When MnAs2 in Pa-3 is calculated with r²SCAN, the max. atomic moment is 3.34 Bohr magnetons, the magnetic polarization J is 0.63 T and the absolute value of the spin polarization at EF is 72 %.

When Mn1 Pt1 Y1 in Pnma (non-spin-polarized) is calculated with r²SCAN, the formation energy from the elements is -0.3 eV/atom.